{"compound": "Ba2MgZn4In3", "space_group": "P-4m2, No. 115", "method": "r²SCAN", "volume-specific absorption cross-section σ_abs/V of a small sphere in H₂O (400–700 nm) [μm²/μm³]": 17, "volume-specific absorption cross-section σ_abs/V of a small sphere in H₂O (700–1350 nm) [μm²/μm³]": 6.7}
{"compound": "Pa4TcTe2Se", "space_group": "P2/m, No. 10", "method": "r²SCAN+rVV10", "nearest-neighbour Pa–Tc distance [Å]": 2.73, "nearest-neighbour Pa–Se distance [Å]": 2.86, "nearest-neighbour Pa–Te distance [Å]": 3.08}
{"compound": "nickel monoboride", "space_group": "P2_12_12_1, No. 19", "method": "r²SCAN", "minimum B–B interatomic distance [Å]": 1.79, "nearest-neighbour Ni–B distance [Å]": 2.07}
{"compound": "RuRh4Ga5", "space_group": "P4/mmm", "method": "r²SCAN", "Ga 4p PDOS per atom integrated over occupied states": 2.0, "occupied Ga 4p band centre relative to EF [eV]": -4.67}
{"compound": "C11H9NO2", "space_group": "P-1, No. 2", "method": "r²SCAN+SOC", "valence-band spin splitting Δv [meV]": 0.00, "linear spin-splitting coefficient for holes [eV Å]": 0.00, "CB spin splitting [meV]": 0.00, "SOC-induced spin-splitting parameter α (conduction band) [eV Å]": 0.00}
{"compound": "CaFeV(P2O7)2", "space_group": "P1, No. 1", "method": "HSE06", "computed band gap [eV]": 2.58}
{"compound": "HfPt2Au", "space_group": "Pmmn, No. 59", "method": "r²SCAN", "plasma frequency [eV]": 5.18, "square root of the mean-square Fermi velocity [×10⁵ m/s]": 7.05, "product of electrical resistivity ρ and carrier mean free path λ [×10⁻¹⁶ Ω m²]": 13.8, "minimum plasma frequency [eV]": 4.10, "highest plasma frequency ωp in any direction [eV]": 6.14, "resistivity × MFP along the best axis [×10⁻¹⁶ Ω m²]": 10.4}
{"compound": "Sr2ScGeSe5", "space_group": "Cmc21", "method": "r²SCAN+rVV10", "nearest-neighbour Ge–Se distance [Å]": 2.38, "nearest-neighbour Sc–Se distance [Å]": 2.59, "nearest-neighbour Sr–Se distance [Å]": 3.12}